DFT results

When *H2O → *OH + *H on CH2CHCH2*-precovered Ir(111), 2.9 CH2CHCH2* nm⁻² (A = 1.03 nm²) is calculated with harmonic transition-state theory on rev-vdW-DF2 (remark: this method missed its lab check on clean surfaces' barriers; any barrier to entering the layer is left out), the log10 of the reaction probability per collision from the gas (300 °C, if the layer doesn't block it) is -4.6.